Computed values

CH3CH2CH3 adsorbed on Mo(110) by detailed balance with unit sticking on r2SCAN+rVV10//rev-vdW-DF2 (remark: the same calculation in rev-vdW-DF2 missed its lab check on binding energies) => log10(k_des/s⁻¹) at 200 °C 10.5, log10(k_des/s⁻¹) at 300 °C 11.2, log10(k_des/s⁻¹) at 400 °C 11.7
N₂ on the Mo/Si-terminated (110) surface of tetragonal MoSi₂ by detailed balance with unit sticking on rev-vdW-DF2 (remark: this method missed its lab check on binding energies) => log10(k_des/s⁻¹) at 200 °C 5.2, log10(k_des/s⁻¹) at 300 °C 6.9, log10(k_des/s⁻¹) at 400 °C 8.1
BCl3 adsorbed on Rh(111) by detailed balance with unit sticking on r2SCAN+rVV10//rev-vdW-DF2 (remark: the same calculation in rev-vdW-DF2 missed its lab check on binding energies; the slab's lower magnetic state isn't used) => log10(k_des/s⁻¹) at 200 °C -1.9, log10(k_des/s⁻¹) at 300 °C 1.2, log10(k_des/s⁻¹) at 400 °C 3.4
Al(CH₃CH(CH₂)CH₃)2Cl* on IrAl(110) with mixed Al/Ir termination by detailed balance with unit sticking on optB88-vdW//rev-vdW-DF2 (remark: the same calculation in rev-vdW-DF2 missed its lab check on binding energies; an adsorbate has partly split) => log10(k_des/s⁻¹) at 200 °C -5.4, log10(k_des/s⁻¹) at 300 °C -1.1, log10(k_des/s⁻¹) at 400 °C 1.8